Computed values

RPA+rSE@PBEsol//r2SCAN+rVV10 run on acetylacetone (enol) adsorbed on α-cristobalite SiO2(101) with 4.9 Si-CH3 per nm², associative (non-dissociative) adsorption at 0.61 nm⁻² (remark: not checked against measurements; at best metastable, as a reacted form is lower in r2SCAN+rVV10) finished: adsorption energy (negative if bound) = -0.40 eV